Simulation summary

aqueous [WO(C7H4O3)(OH)2(H2O)], octahedral, singlet, ligand bound by 1 carboxyl O and 1 phenolic O; ligand, in any protonation state: salicylate by B3LYP-D4/C-PCM with 12 explicit outer waters => hydrogen-bond number N_HB (donor: outer waters, acceptor: solute) 5